sapphire (Al2O3), chlorine dopant on an oxygen site next to an yttrium dopant on an aluminum site (Cl_O–Y_Al), charge +2, spin 1/2, about C1 symmetry, nucleus: Al with 6 O at 1.84 to 1.96 Å, 1.93 Å from the atom with the most spin; r2SCAN on HSE06 geometries; ²⁷Al quadrupolar coupling constant: 2.78 MHz; Voronoi spin population of the atom: -0.003 electrons
HfSiO4 (space group I41/amd), Ti on Hf's site next to interstitial H, in its lowest form at each charge; DD-r2SCAN (remark: the pair may not be bound; not checked against measurements); V_rel (q = -2, EF = VBM): 2.6 Å^3; charge-state -2 relaxation volume, Fermi level pinned to the conduction band edge: -5.2 Å^3
loss of one F atom from adsorbed Al(CH3)ClF to the Al/Ru-terminated RuAl(110) surface, leaving Al(CH3)Cl* and F*; optB88-vdW//rev-vdW-DF2 (remark: the same calculation in rev-vdW-DF2 missed its lab check; no saddle was found on the path; the top lies below the separated reactants or products); proposed-path barrier height above the adsorbed initial state: 0.56 eV; E_max(proposed path) − E(gas-phase reactant): -1.40 eV
aqueous conversion of [Fe(C4H5O6)(H2O)4]⁺ (octahedral, quintet, ligand bound by 1 alcohol OH and 1 carboxyl O, protonated at alcohol O, carboxyl O and coordinated alcohol O) to [Fe(C4H5O6)(H2O)5]⁺ (octahedral, quintet, ligand bound by 1 carboxyl O, protonated at alcohol O ×2 and carboxyl O), balanced by liquid water; ligand, in any protonation state: L-tartrate; r2SCAN-D4/SMD//B3LYP-D4 with no outer waters (remark: not checked against measurements); standard Gibbs energy difference (products − reactants) at 25 °C: -1.6 kJ mol⁻¹
HCN adsorbed on θ-CuAl2(101) (Al/Cu-terminated); RPBE//rev-vdW-DF2 (remark: the same calculation in rev-vdW-DF2 missed its lab check); binding energy to the surface (negative if bound): -0.63 eV; E_f [CH4(g)/NH3(g)/H2(g) reference]: 2.57 eV
4H-SiC (space group P63mc), O on C's site next to Ti on Si's site, 4H polytype, charge +1, spin 1/2, on the hexagonal site of C and the quasi-cubic site of Si, about Cs symmetry, nucleus: Ti with 3 C at 2.00 to 2.14 Å and 1 O at 2.13 Å, part of the defect and with the most spin; PBEsol on HSE06 geometries (remark: transition-metal guests' couplings missed their lab check; the orbital term is left out, and may be large); dipolar hyperfine constant T for ⁴⁷Ti (A∥ = a_iso + 2T): 10.5 MHz
gaseous MgCp(tBu), name: (tert-butyl)(cyclopentadienyl)magnesium; G0W0@ωB97X-D3(BJ)//ωB97X-D3(BJ) (remark: not checked against measurements); IE of occupied level 14, numbered from the top with degenerate levels merged: 21.7 eV; IE of occupied level 15, numbered from the top with degenerate levels merged: 22.5 eV; IE of occupied level 16, numbered from the top with degenerate levels merged: 24.4 eV; IE of occupied level 17, numbered from the top with degenerate levels merged: 27.0 eV
zircon (ZrSiO4), fluorine dopant on an oxygen site next to an oxygen vacancy defect (F_O–Vac_O), charge 0, spin 1/2, about Cs symmetry, nucleus: Si with 2 O at 1.68 Å, with the most spin; PBEsol on HSE06 geometries (remark: this charge is never the stable one); Voronoi spin population of the atom: 0.323 electrons